First-principles data

Q: What does r2SCAN meta-GGA give for WTeSe (Pnma)?
A: The mass density is 8.68 g/cm^3, the E$_{hull}$ (compound itself excluded from the hull) is 33 meV per atom and the energy of cohesion is 4.59 eV/atom.

Q: What does rev-vdW-DF2 give for SnI4 (P-43m)?
A: The mass density is 4.64 g/cm^3 and the E$_{hull}$ (compound itself excluded from the hull) is 34 meV per atom.
In experiments on SnI4 (cubic, Pa-3), the density is 4.473 g/cm³ (273 K).